Computed values

With LDA, we obtain for Rb3CsCl3I in No. 221 (-2% [110] uniaxial strain) a volume of 37.3 Å³/atom.